1. α-alumina (space group R-3c), Pt_Al, charge -1, spin 1, about C3 symmetry, nucleus: Al with 6 O at 1.89 to 1.95 Å, 2.71 Å from the atom with the most spin: PBEsol on HSE06 geometries (remark: the isotropic part lacks core polarization) isotropic component of the aluminum-27 hyperfine interaction -3.57 MHz, b(²⁷Al) = (A∥ − A_iso)/2 0.62 MHz
2. reaction Si(OH)3-OTi(OH)3 + HF2⁻ (aqueous Si–O cleavage, Ti silicate cluster model), 3 added explicit waters, c(etchant) = 1 mol/L, along the associative path: ωB97M-V/SMD//B3LYP-D4 (remark: this method missed its lab check; the metal has fewer neighbors than in many solids, so may react far more easily than its film; the metal may hold too few waters; forms with a further bridge, which can be much lower, were left out) gas-phase electronic contribution to the activation free energy at 25 °C -14.3 kJ/mol, continuum solvation term of the activation Gibbs energy ΔG‡ at 25 °C 44.9 kJ/mol, ΔZPVE term in ΔG‡ (25 °C) 0.9 kJ/mol, thermal enthalpy contribution to ΔG‡ at 25 °C -2.1 kJ/mol, entropic contribution (−TΔS‡) to the Gibbs free energy of activation at 25 °C 5.3 kJ/mol